DFT results

With DFT (r2SCAN), we obtain for Hf8C4N3 (C2/m) a mean atomic volume of 12.9 Å^3/atom.

With DFT (r2SCAN), we obtain for ordered Ag2Se0.5S0.5 (Imma) a mean atomic volume of 20.7 Å^3/atom.

Calculations on Mg6CuIn3 (P21/m) with DFT (r2SCAN) yield a mean atomic volume of 22.0 Å^3/atom.

With DFT (r2SCAN), we obtain for MgPd5Se (P4/mmm) a mean atomic volume of 16.0 Å^3/atom.

Calculations on RbPa2Se5 (Immm) with r²SCAN+rVV10 yield a mean atomic volume of 28.6 Å^3/atom.

With r²SCAN+rVV10, we obtain for Rb2K3NaBr6 (C2/m) a mean atomic volume of 35.2 Å^3/atom.

Calculations on La3Au2Zn (P4/mmm) with DFT (r2SCAN) yield a mean atomic volume of 26.7 Å^3/atom.

With DFT (r2SCAN), we obtain for MgZr6Sb2 (P-62m) a mean atomic volume of 22.7 Å^3/atom.

With DFT (r2SCAN), we obtain for Ra4SrH10 (R-3m) a mean atomic volume of 22.1 Å^3/atom.

With DFT (r2SCAN), we obtain for BaCaYSbO6 (F-43m) a mean atomic volume of 14.5 Å^3/atom.

With DFT (r2SCAN), we obtain for Li2Ca2P6O18·8H2O (P-1) a mean atomic volume of 10.1 Å^3/atom.

Calculations on Ca2HfPt4Ga3 (P-4m2) with DFT (r2SCAN) yield a mean atomic volume of 19.3 Å^3/atom.

Calculations on WCr4Al (F-43m) with DFT (r2SCAN) yield a mean atomic volume of 12.7 Å^3/atom.

With DFT (r2SCAN), we obtain for SrReF6 (R-3) a mean atomic volume of 17.4 Å^3/atom.

With DFT (r2SCAN), we obtain for Hf6As2S (C2/m) a mean atomic volume of 19.2 Å^3/atom.

Calculations on MgHfZr (I4mm) with DFT (r2SCAN) yield a mean atomic volume of 23.0 Å^3/atom.

With r²SCAN+rVV10, we obtain for KAuPSeS2 (C2/m) a mean atomic volume of 24.6 Å^3/atom.

Calculations on C15H20BrNO3 (P21) with r²SCAN+rVV10 yield a mean atomic volume of 9.0 Å^3/atom.

With r²SCAN+rVV10, we obtain for AuN2Te (P-1) a mean atomic volume of 25.8 Å^3/atom.

With DFT (r2SCAN), we obtain for Rb3CdH5 (I4/mcm) a mean atomic volume of 21.4 Å^3/atom.

Calculations on Cu3Si (P63/mmc) with DFT (r2SCAN) yield a mean atomic volume of 12.5 Å^3/atom.

With DFT (r2SCAN), we obtain for RbBaRhH6 (F-43m) a mean atomic volume of 15.1 Å^3/atom.

With DFT (r2SCAN), we obtain for GaVSe3 (Pnma) a mean atomic volume of 24.3 Å^3/atom.

Calculations on K2PbSnS4 (Pmn21) with r²SCAN+rVV10 yield a mean atomic volume of 32.4 Å^3/atom.